DFT results

| compound | system | theory | remark | forward barrier from the adsorbed state [eV] | E_TS (relative to separated reactants) [eV] | reverse activation energy [eV] |
|---|---|---|---|---|---|---|
| a-SiO2 surface with OH coverage of 4.1 nm⁻² | etch step (*O)3SiF + MeOH(g) → (*O)2SiF(OCH3) + *OH (MeOH breaking the Si-O back bond), reacting Si: initial d(Si-F) = 1.58 Å, d(Si-O) = 1.60, 1.61, 1.63 Å, 1.63 Å bond broken, 1.45 nm² supercell | HSE06-D3(BJ)//r²SCAN+rVV10 | r2SCAN+rVV10 missed its lab check on barriers; one patch of a glass that a learned potential made; one site of one small amorphous model; the reference surface relaxed to a lower form; the surface is metastable, as it has a lower form | 1.48 | 0.87 | 1.98 |